bare ZnO(10-10) in the wurtzite structure, ordered monolayer of the phosphonic acid C6H7O3P (R-PO(OH)2 → RPO3H* + H*, R = phenyl, H* on a surface anion), 2-molecule cell, 3.98 molecules/nm²; r2SCAN+rVV10 on rev-vdW-DF2 geometries (remark: this kind of calculation missed its lab check; such changes were mostly too negative; protons moved, so the layer isn't quite the equation's product); surface-dipole contribution to the work function change on coating (vacuum-level step, no band bending) -0.48 eV
bare Al(111), ordered monolayer of the alkyne C10H18 (R-C≡CH → RCC* + ½ H2, R = octyl), 3.63 molecules per nm², 1 per cell; BEEF-vdW on rev-vdW-DF2 geometries (remark: this kind of calculation missed its lab check; such changes were mostly too negative; a thicker slab binds a little more weakly); work function difference (coated minus uncoated) -1.17 eV
bare monoclinic WO3(001), ordered monolayer of the carboxylic acid C7HF5O2 (R-COOH → RCOO* + H*, R = pentafluorophenyl, H* on a surface anion), 3.69 molecules per nm², 2 per cell; r2SCAN+rVV10 on rev-vdW-DF2 geometries (remark: this kind of calculation missed its lab check; such changes were mostly too negative; protons moved, so the layer isn't quite the equation's product); surface-dipole contribution to the work function change on coating (vacuum-level step, no band bending) -1.05 eV
clean Ni(111), ordered monolayer of the carboxylic acid C12H24O2 (R-COOH → RCOO* + ½ H2, R = undecyl), 1-molecule cell, 3.85 molecules/nm²; rev-vdW-DF2 (remark: this kind of calculation missed its lab check; such changes were mostly too negative); work function difference (coated minus uncoated) -1.26 eV
bare WC(0001), ending in W, ordered monolayer of the carboxylic acid C9H18O2 (R-COOH → RCOO* + ½ H2, R = octyl), 2-molecule cell, 3.9 molecules/nm²; r2SCAN+rVV10 on rev-vdW-DF2 geometries (remark: this kind of calculation missed its lab check; such changes were mostly too negative; a carboxylate has bent over, and binds through its carbon too); work function difference (coated minus uncoated) -1.55 eV
clean Ag(111), ordered monolayer of the phosphonic acid C12H24F3O3P (R-PO(OH)2 → RPO3H* + ½ H2, R = 12,12,12-trifluorododecyl), 1-molecule cell, 3.47 molecules/nm²; BEEF-vdW on rev-vdW-DF2 geometries (remark: this kind of calculation missed its lab check; such changes were mostly too negative); work function difference (coated minus uncoated) 0.85 eV
clean NiAl(110) surface, ordered monolayer of the carboxylic acid C7H6O2 (R-COOH → RCOO* + ½ H2, R = phenyl), 2-molecule cell, 4.33 molecules/nm²; optB88-vdW on rev-vdW-DF2 geometries (remark: this kind of calculation missed its lab check; such changes were mostly too negative; noisy by about 0.05 eV); work function difference (coated minus uncoated) -1.92 eV